Computed values

crystal & case & method & remark & result \\
\hline
amorphous indium gallium oxide with an atomic In:Ga ratio of 1:1 & O atom (bonded to 3 In and 1 Ga; 2.67 Å from the defect) at an O vacancy holding one H (charge +1; as H on metal; the missing O was bonded to 3 In and 1 Ga; nearest metals Ga at 1.9 Å, In at 2.2 Å, In at 2.5 Å, In at 2.8 Å and In at 3.2 Å) & r²SCAN & not checked against measurements; a learned potential made the glass; without the cell's charged background, about 0.2 eV higher per unit of positive charge; with the core hole its sign may differ & initial-state O 1s core-level binding energy shift relative to the O average in the defect-free film 0.32 eV; defect-induced initial-state shift in the O 1s binding energy of the same atom 0.27 eV \\
amorphous InGaZnO4 of low density (5.53 g/cm³) & O atom (of a hydroxyl; neighbours Zn at 1.96 Å (which has 5 O), In at 2.14 Å (5 O); H at 0.987 Å; 0.99 Å from the defect) at interstitial H (charge -1; as a hydroxyl; nearest metals Zn at 2.3 Å, In at 2.6 Å, Zn at 2.9 Å, In at 2.9 Å and Ga at 2.9 Å) & r²SCAN & not checked against measurements; a learned potential made the glass; metals trap two of the electrons, and in HSE06 such forms are almost never as stable as charge +1; without the cell's charged background, about 0.2 eV higher per unit of positive charge; with the core hole its sign may differ & initial-state O 1s core-level binding energy shift relative to the O average in the defect-free film 0.22 eV; defect-induced initial-state shift in the O 1s binding energy of the same atom -0.35 eV \\
amorphous In-Ga-Zn oxide (In:Ga:Zn = 2:2:1) & O atom (bonded to 2 Ga and 1 Zn; 3.13 Å from the defect) at interstitial H (charge +1; as a hydroxyl; nearest metals Ga at 2.4 Å, In at 2.5 Å, Zn at 2.8 Å, Ga at 2.9 Å and In at 3.4 Å) & r²SCAN & not checked against measurements; a learned potential made the glass; without the cell's charged background, about 0.2 eV higher per unit of positive charge; with the core hole its sign may differ & initial-state O 1s core-level binding energy shift relative to the O average in the defect-free film 0.33 eV; defect-induced initial-state shift in the O 1s binding energy of the same atom 0.43 eV \\
amorphous In-Ga-Zn oxide (In:Ga:Zn = 3:2:1) & O atom (bonded to 1 In, 1 Ga and 1 Zn; 3.47 Å from the defect) at an O vacancy holding two H (charge +2; as one H on metal and a hydroxyl; the missing O was bonded to 2 In and 1 Zn; nearest metals In at 1.9 Å, Zn at 2.3 Å, In at 2.6 Å, Ga at 2.9 Å and Ga at 3.3 Å) & r²SCAN & not checked against measurements; a learned potential made the glass; without the cell's charged background, about 0.2 eV higher per unit of positive charge; with the core hole its sign may differ & initial-state O 1s core-level binding energy shift relative to the O average in the defect-free film 0.31 eV; defect-induced initial-state shift in the O 1s binding energy of the same atom 0.47 eV \\
amorphous gallium zinc oxide with an atomic Ga:Zn ratio of 1:1 & O atom (bonded to 3 Ga; 2.86 Å from the defect) at interstitial H (charge +1; as a hydroxyl; nearest metals Ga at 2.2 Å, Zn at 2.4 Å, Zn at 2.5 Å, Zn at 2.6 Å and Ga at 2.7 Å) & r²SCAN & not checked against measurements; a learned potential made the glass; without the cell's charged background, about 0.2 eV higher per unit of positive charge; with the core hole its sign may differ & initial-state O 1s core-level binding energy shift relative to the O average in the defect-free film 0.54 eV; defect-induced initial-state shift in the O 1s binding energy of the same atom 0.21 eV \\
amorphous indium zinc oxide with an atomic In:Zn ratio of 2:1 & O atom (bonded to 1 In and 3 Zn; 2.58 Å from the defect) at an O vacancy holding one H (charge +1; as H on metal; the missing O was bonded to 3 In and 1 Zn; nearest metals Zn at 2.2 Å, In at 2.2 Å, In at 2.3 Å, In at 2.3 Å and Zn at 3.4 Å) & r²SCAN & not checked against measurements; a learned potential made the glass; without the cell's charged background, about 0.2 eV higher per unit of positive charge; with the core hole its sign may differ & initial-state O 1s core-level binding energy shift relative to the O average in the defect-free film -0.14 eV; defect-induced initial-state shift in the O 1s binding energy of the same atom 0.32 eV \\
amorphous In-Ga-Zn-O (In:Ga:Zn = 5:1:3) & interstitial H (charge -1) & r²SCAN & not checked against measurements; a learned potential made the glass; without the cell's charged background, about 0.2 eV higher per unit of positive charge; with the core hole its sign may differ; some sites include a lasting rearrangement of the glass; most sites probably have a lower form & average over 16 defect sites of the mean initial-state O 1s core-level binding-energy shift of O atoms within 4 Å of the defect, relative to the same atoms without the defect -0.11 eV; initial-state ΔE$_{B}$(O 1s) (mean for the defect's O neighbors within 4 Å, referenced to the same atoms in the defect-free cell, lowest of 16 sites) -0.27 eV; O 1s core-level shift ΔE$_{B}$ in the initial-state approximation, averaged over all O within 4 Å of the defect and referenced to those atoms without the defect (highest value among 16 sites) 0.05 eV \\
amorphous In-Ga-Zn-O (In:Ga:Zn = 2:1:2) & O atom (bonded to 3 In and 1 Ga; 3.74 Å from the defect) at an O vacancy (charge +2; the missing O was bonded to 2 In and 1 Zn; nearest metals In at 2.3 Å, In at 2.4 Å, Zn at 2.8 Å, In at 2.8 Å and In at 3.1 Å) & r²SCAN & not checked against measurements; a learned potential made the glass; without the cell's charged background, about 0.2 eV higher per unit of positive charge; with the core hole its sign may differ & initial-state O 1s core-level binding energy shift relative to the O average in the defect-free film 0.29 eV; defect-induced initial-state shift in the O 1s binding energy of the same atom 0.02 eV \\
amorphous In-Ga-Zn oxide (In:Ga:Zn = 4:2:3) & O atom (bonded to 2 In and 1 Zn; 3.06 Å from the defect) at an O vacancy holding two H (charge +2; as one H on metal and a hydroxyl; the missing O was bonded to 4 In; nearest metals In at 2.1 Å, In at 2.3 Å, In at 2.6 Å, In at 2.6 Å and In at 3.3 Å) & r²SCAN & not checked against measurements; a learned potential made the glass; without the cell's charged background, about 0.2 eV higher per unit of positive charge; with the core hole its sign may differ & initial-state O 1s core-level binding energy shift relative to the O average in the defect-free film -0.23 eV; defect-induced initial-state shift in the O 1s binding energy of the same atom 0.03 eV \\
amorphous In-Ga-Zn oxide (In:Ga:Zn = 2:1:1) & O atom (bonded to 2 In and 1 Ga; to 2 In and 2 Ga without the defect; 2.60 Å from the defect) at an O vacancy holding two H (charge 0; as two H on metals; the missing O was bonded to 1 In, 1 Ga and 1 Zn; nearest metals Zn at 1.5 Å, Ga at 2.0 Å, In at 2.2 Å, Ga at 2.8 Å and Zn at 3.7 Å) & r²SCAN & not checked against measurements; a learned potential made the glass; with the core hole its sign may differ & initial-state O 1s core-level binding energy shift relative to the O average in the defect-free film -0.16 eV; defect-induced initial-state shift in the O 1s binding energy of the same atom -0.05 eV \\
amorphous Ga2O3 & O atom (bonded to 3 Ga; 2.83 Å from the defect) at interstitial H (charge +1; as a hydroxyl; nearest metals Ga at 2.4 Å, Ga at 2.5 Å, Ga at 2.5 Å, Ga at 2.7 Å and Ga at 2.8 Å) & r²SCAN & not checked against measurements; a learned potential made the glass; without the cell's charged background, about 0.2 eV higher per unit of positive charge; with the core hole its sign may differ & initial-state O 1s core-level binding energy shift relative to the O average in the defect-free film 0.36 eV; defect-induced initial-state shift in the O 1s binding energy of the same atom 0.33 eV \\
amorphous In-Ga-Zn oxide (In:Ga:Zn = 4:1:1) & O atom (bonded to 2 In and 1 Ga; 2.68 Å from the defect) at interstitial H (charge -1; as H on metal; nearest metals In at 1.9 Å, In at 2.0 Å, Ga at 2.8 Å, In at 3.0 Å and In at 3.1 Å) & r²SCAN & not checked against measurements; a learned potential made the glass; usually not the lowest form at this charge; without the cell's charged background, about 0.2 eV higher per unit of positive charge; with the core hole its sign may differ & initial-state O 1s core-level binding energy shift relative to the O average in the defect-free film -0.07 eV; defect-induced initial-state shift in the O 1s binding energy of the same atom -0.12 eV \\
amorphous In-Ga-Zn-O (In:Ga:Zn = 3:1:2) & O atom (bonded to 1 Ga and 3 Zn; 2.80 Å from the defect) at interstitial H (charge -1; as H on metal; nearest metals Zn at 1.7 Å, In at 2.0 Å, Ga at 2.9 Å, Zn at 2.9 Å and Zn at 3.2 Å) & r²SCAN & not checked against measurements; a learned potential made the glass; usually not the lowest form at this charge; without the cell's charged background, about 0.2 eV higher per unit of positive charge; with the core hole its sign may differ & initial-state O 1s core-level binding energy shift relative to the O average in the defect-free film 0.48 eV; defect-induced initial-state shift in the O 1s binding energy of the same atom -0.23 eV \\
amorphous gallium zinc oxide with an atomic Ga:Zn ratio of 5:1 & O atom (of a hydroxyl; neighbours Zn at 1.95 Å (which has 5 O), Ga at 1.96 Å (5 O); H at 0.969 Å; 0.97 Å from the defect) at interstitial H (charge -1; as a hydroxyl; nearest metals Zn at 2.4 Å, Ga at 2.4 Å, Ga at 2.9 Å, Ga at 3.1 Å and Ga at 3.6 Å) & r²SCAN & not checked against measurements; a learned potential made the glass; metals trap two of the electrons, and in HSE06 such forms are almost never as stable as charge +1; includes a lasting rearrangement of the glass; without the cell's charged background, about 0.2 eV higher per unit of positive charge; with the core hole its sign may differ & initial-state O 1s core-level binding energy shift relative to the O average in the defect-free film -0.21 eV; defect-induced initial-state shift in the O 1s binding energy of the same atom 0.73 eV \\
a-In$_{2}$O$_{3}$ & O atom (of a hydroxyl; neighbours In at 2.18 Å (which has 6 O), In at 2.18 Å (5 O), In at 2.57 Å (6 O); H at 0.970 Å; 0.97 Å from the defect) at interstitial H (charge +1; as a hydroxyl; nearest metals In at 2.6 Å, In at 2.6 Å, In at 2.8 Å, In at 2.8 Å and In at 3.5 Å) & r²SCAN & not checked against measurements; a learned potential made the glass; without the cell's charged background, about 0.2 eV higher per unit of positive charge; with the core hole its sign may differ & initial-state O 1s core-level binding energy shift relative to the O average in the defect-free film 1.56 eV; defect-induced initial-state shift in the O 1s binding energy of the same atom 1.82 eV \\
amorphous In-Ga-Zn oxide (In:Ga:Zn = 1:1:2) & O atom (bonded to 1 In, 1 Ga and 2 Zn; 3.36 Å from the defect) at an O vacancy (charge +2; the missing O was bonded to 1 Ga and 2 Zn; nearest metals Zn at 2.4 Å, Zn at 2.5 Å, Ga at 3.0 Å, Zn at 3.6 Å and Zn at 3.6 Å) & r²SCAN & not checked against measurements; a learned potential made the glass; without the cell's charged background, about 0.2 eV higher per unit of positive charge; with the core hole its sign may differ & initial-state O 1s core-level binding energy shift relative to the O average in the defect-free film 0.12 eV; defect-induced initial-state shift in the O 1s binding energy of the same atom 0.17 eV \\
amorphous In-Ga-Zn oxide (In:Ga:Zn = 1:2:1) & O atom (neighbours Ga at 1.87 Å (which has 4 O), Ga at 2.07 Å (5 O), Zn at 2.20 Å (5 O), In at 2.21 Å (5 O); 3.01 Å from the defect) at interstitial H (charge -1; as H on metal; nearest metals Zn at 1.6 Å, In at 2.2 Å, Ga at 2.2 Å, Ga at 3.3 Å and Zn at 3.6 Å) & r²SCAN & not checked against measurements; a learned potential made the glass; usually not the lowest form at this charge; includes a lasting rearrangement of the glass; without the cell's charged background, about 0.2 eV higher per unit of positive charge; with the core hole its sign may differ & initial-state O 1s core-level binding energy shift relative to the O average in the defect-free film 0.16 eV; defect-induced initial-state shift in the O 1s binding energy of the same atom 0.59 eV \\
amorphous In-Ga-Zn oxide (In:Ga:Zn = 2:3:1) & O atom (bonded to 1 In, 2 Ga and 1 Zn; to 1 In, 1 Ga and 1 Zn without the defect; 3.50 Å from the defect) at an O vacancy holding one H (charge +1; as H on metal; the missing O was bonded to 1 In, 2 Ga and 1 Zn; nearest metals Ga at 2.0 Å, Ga at 2.2 Å, Zn at 2.2 Å, In at 2.6 Å and Ga at 2.9 Å) & r²SCAN & not checked against measurements; a learned potential made the glass; includes a lasting rearrangement of the glass; without the cell's charged background, about 0.2 eV higher per unit of positive charge; with the core hole its sign may differ & initial-state O 1s core-level binding energy shift relative to the O average in the defect-free film 0.10 eV; defect-induced initial-state shift in the O 1s binding energy of the same atom 0.57 eV \\
amorphous In-Ga-Zn-O (In:Ga:Zn = 10:1:1) & O atom (bonded to 2 In and 1 Ga; 1.75 Å from the defect) at interstitial H (charge +1; as a hydroxyl; nearest metals Ga at 2.4 Å, In at 2.6 Å, In at 2.9 Å, In at 3.1 Å and In at 3.3 Å) & r²SCAN & not checked against measurements; a learned potential made the glass; includes a lasting rearrangement of the glass; without the cell's charged background, about 0.2 eV higher per unit of positive charge; with the core hole its sign may differ & initial-state O 1s core-level binding energy shift relative to the O average in the defect-free film -0.12 eV; defect-induced initial-state shift in the O 1s binding energy of the same atom 0.10 eV \\
amorphous indium zinc oxide with an atomic In:Zn ratio of 1:1 & O atom (bonded to 2 In and 2 Zn; 3.44 Å from the defect) at interstitial H (charge -1; as H on metal; nearest metals In at 1.8 Å, Zn at 2.3 Å, Zn at 2.6 Å, Zn at 2.7 Å and In at 3.2 Å) & r²SCAN & not checked against measurements; a learned potential made the glass; usually not the lowest form at this charge; without the cell's charged background, about 0.2 eV higher per unit of positive charge; with the core hole its sign may differ & initial-state O 1s core-level binding energy shift relative to the O average in the defect-free film -0.36 eV; defect-induced initial-state shift in the O 1s binding energy of the same atom 0.09 eV \\
amorphous In-Ga-Zn-O (In:Ga:Zn = 1:1:4) & O atom (bonded to 4 Zn; 3.22 Å from the defect) at interstitial H (charge -1; as H on metal; nearest metals Ga at 1.6 Å, Zn at 2.6 Å, Zn at 2.9 Å, Zn at 3.0 Å and Zn at 3.0 Å) & r²SCAN & not checked against measurements; a learned potential made the glass; usually not the lowest form at this charge; without the cell's charged background, about 0.2 eV higher per unit of positive charge; with the core hole its sign may differ & initial-state O 1s core-level binding energy shift relative to the O average in the defect-free film 0.14 eV; defect-induced initial-state shift in the O 1s binding energy of the same atom 0.11 eV \\
amorphous In-Ga-Zn-O (In:Ga:Zn = 5:1:6) & O atom (neighbours Zn at 1.91 Å (which has 3 O), Zn at 1.97 Å (4 O), Zn at 2.03 Å (4 O), Zn at 2.07 Å (4 O); 2.57 Å from the defect) at an O vacancy holding one H (charge -1; as H on metal; the missing O was bonded to 1 In, 1 Ga and 2 Zn; nearest metals Zn at 2.0 Å, In at 2.1 Å, Zn at 2.3 Å, Ga at 2.4 Å and Zn at 2.9 Å) & r²SCAN & not checked against measurements; a learned potential made the glass; it may ionize in a larger cell; metals trap two of the electrons, and in HSE06 such forms are almost never as stable as charge +1; without the cell's charged background, about 0.2 eV higher per unit of positive charge; with the core hole its sign may differ & initial-state O 1s core-level binding energy shift relative to the O average in the defect-free film 0.52 eV; defect-induced initial-state shift in the O 1s binding energy of the same atom 0.69 eV \\